DFT results

1. tetragonal SnCuHf2 in P4/mmm: LDA mean atomic volume 18.0 Å^3/atom
2. monoclinic SnMg2S3O in Cm: r2SCAN mean atomic volume 21.5 Å^3/atom